Calculated properties

We ran MACE-MPA-0 (machine-learned potential) on HgZnSSe in R3m and found that its formation energy per atom is -0.45 eV per atom.
When a 2D form of TiReS3Se is calculated with r2SCAN meta-GGA (remark: doubtful), the work function Φ is 5.72 eV.